DFT results

Calculations on AgInS2 (R3m) with r2SCAN yield an energy separation between the two highest valence bands of 0.00 eV. Calculations on C15H18O7 (P2_1, no. 4) with r²SCAN+rVV10 yield an energy separation between the two highest valence bands of 0.00 eV. Calculations on Cs2CuScBr6 (Fm-3m) with r²SCAN+rVV10 yield an energy separation between the two highest valence bands of 0.00 eV. Calculations on F3Ge (R-3, no. 148) with r2SCAN yield an energy separation between the two highest valence bands of 2.12 eV. Calculations on O4RbSbTi (P2_1/m, no. 11) with r2SCAN yield an energy separation between the two highest valence bands of 0.48 eV. With r²SCAN+rVV10, we obtain for CuInSnSe4 (I-4) an energy separation between the two highest valence bands of 0.00 eV. Calculations on Br8Cs3Li2Sc (P-3m1, no. 164) with r²SCAN+rVV10 yield an energy separation between the two highest valence bands of 0.00 eV. Calculations on cesium periodate (Pnma, no. 62) with r2SCAN yield an energy separation between the two highest valence bands of 0.00 eV. Calculations on KCaPS4 (P21/m) with r²SCAN+rVV10 yield an energy separation between the two highest valence bands of 0.12 eV. Calculations on Cl2H6N2Zn (Ima2, no. 46) with r²SCAN+rVV10 yield an energy separation between the two highest valence bands of 0.15 eV. With r2SCAN, we obtain for AlBS4Zn (I-4, no. 82) an energy separation between the two highest valence bands of 0.22 eV. Calculations on CeClN (P4/nmm, no. 129) with r2SCAN yield an energy separation between the two highest valence bands of 0.28 eV. Calculations on C12H10N2O3 (P-1, no. 2) with r²SCAN+rVV10 yield an energy separation between the two highest valence bands of 0.34 eV. Calculations on CaMg14O16Zn (Pmmm, no. 47) with r2SCAN yield an energy separation between the two highest valence bands of 0.63 eV. Calculations on CaO8ThV2 (I-4m2, no. 119) with r2SCAN yield an energy separation between the two highest valence bands of 0.02 eV. With r²SCAN+rVV10, we obtain for BeCl6Mg2 (C2/c, no. 15) an energy separation between the two highest valence bands of 0.00 eV. With r²SCAN+rVV10, we obtain for Rb2S6Sc2Zr (C2/m, no. 12) an energy separation between the two highest valence bands of 0.00 eV. With r²SCAN+rVV10, we obtain for HNS7 (Pnma, no. 62) an energy separation between the two highest valence bands of 0.00 eV. With r²SCAN+rVV10, we obtain for C7H5Cl2N3 (P-1, no. 2) an energy separation between the two highest valence bands of 0.01 eV. With r²SCAN+rVV10, we obtain for Cs2Ho2HfS6 (C2/m) an energy separation between the two highest valence bands of 0.00 eV. With r²SCAN+rVV10, we obtain for LaNa3Se6Sm2 (C2/m, no. 12) an energy separation between the two highest valence bands of 0.00 eV. Calculations on Nd2Se6SmTl3 (C2/m, no. 12) with r²SCAN+rVV10 yield an energy separation between the two highest valence bands of 1.03 eV. With r²SCAN+rVV10, we obtain for Br6InPb2Tl (R3, no. 146) an energy separation between the two highest valence bands of 0.43 eV. Calculations on MoO3 (P63) with r2SCAN yield an energy separation between the two highest valence bands of 0.12 eV. With r²SCAN+rVV10, we obtain for Fr4NaCl5 (R-3m) an energy separation between the two highest valence bands of 0.00 eV. Calculations on ordered Ba0.5Ca2.5As2 (C2/m, no. 12) with r²SCAN+rVV10 yield an energy separation between the two highest valence bands of 0.31 eV. With r2SCAN, we obtain for Er2Zn(SO4)2(TeO3)2 (P-1) an energy separation between the two highest valence bands of 0.37 eV. Calculations on MgSO4 (Cmcm) with r2SCAN yield an energy separation between the two highest valence bands of 0.00 eV. With r2SCAN, we obtain for AgAlCd2S4 (I-42m, no. 121) an energy separation between the two highest valence bands of 0.20 eV. Calculations on AcLi2Te4Y (P2/m, no. 10) with r²SCAN+rVV10 yield an energy separation between the two highest valence bands of 0.11 eV. With r2SCAN, we obtain for AcNO4 (Pmmn, no. 59) an energy separation between the two highest valence bands of 0.00 eV. With r2SCAN, we obtain for CdKRbSn (Amm2, no. 38) an energy separation between the two highest valence bands of 0.50 eV.